Q: What does r2SCAN give for orthorhombic Ni3Cd2Sn (Fmm2)?
A: The formation energy is -0.03 eV per atom.

Q: What does HSE06+D3 give for monoclinic (NH4)8(BrO4)(IO4)7 (C2)?
A: The formation energy is -0.36 eV per atom.

Task: estimate the r2SCAN+rVV10 result for tetragonal Be3CrO6 (P-421m).
Answer: formation energy -2.43 eV per atom

Task: estimate the r2SCAN result for Ba6Mg2MnHfMo2O18 (Immm).
Answer: formation energy -2.94 eV per atom

Q: What does r2SCAN give for monoclinic Mg9In2O12 (C2/m)?
A: The formation energy is -2.69 eV per atom.

Q: What does r2SCAN give for orthorhombic NaBiCd4O4(BO3)2 (Pnma)?
A: The formation energy is -1.67 eV per atom.

Task: estimate the r2SCAN result for Cu3PSe2S2 (P-421m).
Answer: formation energy -0.27 eV per atom

Q: What does HSE06 give for trigonal CuSiAsS (P3m1)?
A: The formation energy is -0.36 eV per atom.

Task: estimate the r2SCAN+rVV10 result for tetragonal MgTa6S3 (I4/mmm).
Answer: formation energy -0.68 eV per atom

Task: estimate the r2SCAN result for tetragonal PaPdGa4Sb (P4/mmm).
Answer: formation energy -0.43 eV per atom

Task: estimate the HSE06 result for orthorhombic CdSnN2.
Answer: formation energy 0.24 eV per atom

Task: estimate the r2SCAN+rVV10 result for Li2SnTe2 (Pnma).
Answer: formation energy -0.75 eV per atom